Computed values

[HSE06] ZnCdBr₄, two-dimensional crystal: computed minimum direct band gap = 4.545 eV